Computed values

- amorphous In-Ga-Zn-O (In:Ga:Zn = 2:3:1), O atom (neighbours Ga at 1.85 Å (which has 4 O), Ga at 1.86 Å (4 O), Zn at 2.01 Å (4 O)), undefected host, quenched structure no. 5: LAK ΔSCF on r2SCAN geometries (remark: not checked against measurements; a learned potential made the glass) E_B(O 1s) − ⟨E_B(O 1s, defect-free film)⟩ 0.10 eV
- m-hafnium dioxide, W atom occupying a Hf lattice site paired with a C atom occupying an O lattice site, charge +2, on the O site with 3 Hf at 2.04 to 2.14 Å, atom: O with 1 C at 1.48 Å, 1 W at 2.14 Å and 2 Hf at 2.23 to 2.24 Å, 1.5 Å from the defect: HSE06 ΔSCF on r2SCAN geometries (remark: such values missed their lab check) O 1s core-level shift relative to the same site in the perfect crystal 2.71 eV, O 1s core-level binding energy shift relative to the average over O sites in the perfect crystal 2.45 eV
- adsorbate-free Pd (111) facet, O atom (in C6H5CoO; bonded to C) of the adsorbed product of the step CoCp(CO)2 → Co(C5H5)(CO)* + CO*, areal coverage of 0.95 per square nanometer: r2SCAN ΔSCF on r2SCAN+rVV10 geometries (remark: not checked against measurements; may be in another magnetic state; the product may have lower forms) E_B(O 1s) plus adsorbate-free surface work function, minus E_B of O bonded to C in gaseous CoCp(CO)2 -2.60 eV, initial-state part of the O 1s shift (relative to O bonded to C in gaseous CoCp(CO)2, after adding the adsorbate-free surface's work function) 0.29 eV, final-state (screening) part of the O 1s shift (relative to O bonded to C in gaseous CoCp(CO)2, after adding the adsorbate-free surface's work function) -2.89 eV
- Si(001)–HfO2 interface, O atom (bonded to 2 Hf at 1.96 to 1.99 Å with an angle of 128°; 4.0 Å from the defect's centre; 2.4 Å into the amorphous HfO2 from the interface) at an O vacancy (charge 0; 3.2 Å into the amorphous HfO2 from the interface) in a stack: HSE06 ΔSCF (remark: atoms' shifts narrowly missed their lab check; one small model of the interface) change in the same atom's O 1s binding energy on introducing the defect 0.01 eV
- a-GaZnO (Ga:Zn = 2:1), O atom (neighbours Ga at 1.85 Å (which has 4 O), Ga at 1.87 Å (4 O), Ga at 1.97 Å (5 O)) (the lower in initial-state shift of 2 such), undefected host, quenched structure no. 3: r2SCAN ΔSCF (remark: not checked against measurements; a learned potential made the glass) E_B(O 1s) − ⟨E_B(O 1s, defect-free film)⟩ 0.28 eV
- a-HfO2/a-In3GaZn2O8 stack, O atom (bonded to 1 O at 1.45 Å and 2 Hf at 2.05 to 2.23 Å; bonded to the added O; 0.9 Å into the amorphous HfO2 from the interface) at interstitial O (charge 0; 1.0 Å into the amorphous HfO2 from the interface) in a stack: HSE06 ΔSCF (remark: atoms' shifts narrowly missed their lab check; one small model of the interface) E_B − ⟨E_B⟩ for O 1s (average taken inside the amorphous HfO2 without the defect) 1.91 eV
- a-Al2O3/a-In3GaZn2O8 stack, O atom (bonded to 1 N at 1.39 Å and 2 Ga at 1.92 to 2.02 Å; bonded to the added N; 1.9 Å into the amorphous In3GaZn2O8 from the interface) at an O vacancy with added NH (charge +6; 0.6 Å into the amorphous In3GaZn2O8 from the interface) in a stack: r2SCAN ΔSCF on HSE06 geometries (remark: atoms' shifts narrowly missed their lab check; one small model of the interface; includes a wider rearrangement of the stack; an unsure alignment; atoms move off their sites; the passivant doesn't stay bonded at the defect) E_B − ⟨E_B⟩ for O 1s (average taken inside the amorphous In3GaZn2O8 without the defect) 4.29 eV
- amorphous Al2O3 sandwiched between TaN(001) electrodes with 4.8 additional O atoms/nm², O atom (bonded to 1 Si at 1.72 Å and 2 Al at 1.84 Å; bonded to the added Si; 3.9 Å into the amorphous Al2O3 from the electrode's outer plane) at Si on Al's site (2.9 Å into the amorphous Al2O3 from the electrode's outer plane) in a stack: PBEsol ΔSCF on r2SCAN geometries (remark: atoms' shifts narrowly missed their lab check; one small model of the interface; the stack has a lower, rebuilt form; the shift's zero is unsure by a few tenths of an eV) O 1s CLS vs. the mean BE 3–5.5 Å from the metal in defect-free a-Al2O3 1.27 eV, initial-state O 1s binding-energy shift with respect to the mean peak position 3–5.5 Å from the metal in amorphous Al2O3 without the defect 1.29 eV, final-state component of the O 1s CLS vs. the mean line in defect-free a-Al2O3 at 3–5.5 Å from the metal -0.02 eV